Simulation summary

bare W(110) versus amorphous Si$_{3}$N$_{4}$ with 4.3 NH$_{2}$ and 4.3 NH per nm², initial uptake of tetrakis(dimethylamido)hafnium after the inhibitor trimethoxy(propyl)silane (100 Pa; a layer with a one-molecule gap in each cell wherever it stays), precursor supplied at 10 Pa; transition-state theory on rev-vdW-DF2//r2SCAN+rVV10 (no better than guessing on published processes) (remark: this method missed its lab check on sticking probabilities; first steps on ideal surfaces, not a film's selectivity; one patch of a glass that a learned potential made; the slab has a lower form; this approach missed its lab check on selectivity); lg of the substrate-to-substrate uptake rate ratio, W(110) divided by Si$_{3}$N$_{4}$, T = 150 °C 3.5